Computed values

compound & symmetry & case & method & remark & surface energy [J/m2] \\
\hline
Pb3S2Se & P-3m1 & (11-20) surface, 4.3 Å film & PET-MAD-S 1.6 (machine-learned potential) & - & 0.22 \\
monoclinic PtNi$_{3}$ & C2/c, monoclinic & (001) facet, 5.5 Å film & DFT-LDA & doubtful: it includes the strain energy of another functional's geometry & 2.86 \\
alpha-NaVO3 & C2/c & (001) surface, 8.3 Å film & GGA-PBEsol & - & 0.40 \\
CuPt-ordered InGaP2 & R3m & (11-20) surface, 10.0 Å film & GGA-PBEsol & - & 0.70 \\
rhombohedral Co$_{6}$Cu & R$\bar{3}$m, rhombohedral & (11$\bar{2}$0) facet, 3.7 Å film & SevenNet-l3i5 (machine-learned potential) & - & 2.30 \\
tetragonal Sr$_{4}$As$_{2}$O & I4/mmm, tetragonal & (100) facet, 9.7 Å film & GGA-PBE & - & 0.64 \\
trigonal TiSiC$_{2}$ & P3m1, trigonal & (11$\bar{2}$0) facet, 4.9 Å film & PET-MAD-S 1.6 (machine-learned potential) & - & 2.23 \\
tetragonal NaLuO$_{2}$ & I4$_{1}$/amd, tetragonal & (001) facet, 10.1 Å film & GGA-PBE & - & 0.81 \\
monoclinic GeBiTe$_{2}$ & P2/m, monoclinic & (110) facet, 12.3 Å film & GGA-PBEsol & - & 0.10 \\
HgZn4Se3Te2 & R3m & (11-20) surface, 6.2 Å film & PET-OMAD-S (machine-learned potential) & - & 0.26 \\
CsInI₂ (101̄0) surface & #164 & 17.9 Å thick layer & GGA-PBE & - & 0.07 \\
monoclinic ordered Sb$_{2}$Se$_{1.5}$Te$_{1.5}$ & C2/m, monoclinic & (010) facet, 4.2 Å film & PBE+D3(BJ) & doubtful: it includes the strain energy of another functional's geometry & 0.42 \\
monoclinic PdSeS & P2$_{1}$/c, monoclinic & (001) facet, 11.4 Å film & GGA-PBE & doubtful: it includes the strain energy of another functional's geometry & 0.54 \\
AgInSe2 & P3m1 & (11-20) surface, 6.4 Å film & GGA-PBEsol & - & 0.23 \\
rhombohedral TiTaCN & R3m, rhombohedral & (11$\bar{2}$0) facet, 4.6 Å film & GGA-PBEsol & - & 3.40 \\
2H-AuAlO$_{2}$ & - & (11$\bar{2}$0) facet, 4.4 Å film & GGA-PBE & - & 1.23 \\